Simulation summary

Compound; System; Method; Total net spin on lithium atoms [electrons]; Total net spin on sodium atoms [electrons]; Total net spin on oxygen atoms [electrons]; Total net spin on zinc atoms [electrons]
wurtzite zinc monoxide; (Li_{Zn} + Na_{Zn}) complex, charge state -1, total spin 1/2, approximate point group C1; PBEsol on HSE06 geometries; 0.00; 0.01; 0.86; 0.13